Crystal & Space group & System & Method & Nearest-neighbour Ga–S distance, charge state +1 [Å] & Gallium displacement from the lattice site in the +1 charge state [Å] & Nearest-neighbour Ga–S distance, charge state 0 [Å] & Gallium displacement from the lattice site in the 0 charge state [Å] & Nearest-neighbour Ga–S distance, charge state -1 [Å] & Gallium displacement from the lattice site in the -1 charge state [Å] \\
\hline
Ge4SeS3 & P-1 & Ga on Ge's site, an ordered alloy, on the 2i site with 3 S neighbours at a mean 2.44 Å & DD-RSH-CAM & 2.31 & 0.30 & 2.41 & 0.11 & 2.59 & 0.22 \\